Computed values

| formula | symmetry | system | theory | remark | result |
|---|---|---|---|---|---|
| baddeleyite-type HfO2 | - | Tc dopant on a Hf site, charge +2, spin 1/2, about C1 symmetry, nucleus: O with 1 Tc at 1.98 Å and 2 Hf at 2.10 to 2.12 Å, 1.98 Å from the atom with the most spin | r2SCAN on HSE06 geometries | in a test radical the isotropic part was over 25% off the all-electron value | isotropic ¹⁷O hyperfine constant A_iso -1.70 MHz; axial component of the ¹⁷O hyperfine tensor, (A∥ − A_iso)/2 -4.47 MHz |
| monoclinic ZrO2 | No. 14 | gallium–aluminum complex (GaZr–AlZr), charge -1, spin 1/2, about C1 symmetry, nucleus: O with 1 Ga at 1.91 Å and 2 Zr at 2.13 to 2.19 Å, 2.56 Å from the atom with the most spin | DD-PBE0 on HSE06 geometries | this charge is never the stable one | isotropic ¹⁷O hyperfine constant A_iso -15.9 MHz; axial component of the ¹⁷O hyperfine tensor, (A∥ − A_iso)/2 -13.5 MHz; ¹⁷O quadrupole coupling constant -4.10 MHz; spin density integrated over the atom's Voronoi cell 0.076 electrons |
| theta-Al2O3 | No. 12 | hydrogen–gallium complex (H_i–Ga_Al), charge 0, spin 1/2, on the Al site with 4 O at a mean 1.77 Å, about C1 symmetry, nucleus: O with 3 Al at 1.77 to 1.88 Å, 2.22 Å from the atom with the most spin | r2SCAN on HSE06 geometries | this charge is never the stable one; in a test radical the isotropic part was over 25% off the all-electron value | isotropic ¹⁷O hyperfine constant A_iso -40.7 MHz; axial component of the ¹⁷O hyperfine tensor, (A∥ − A_iso)/2 -7.03 MHz |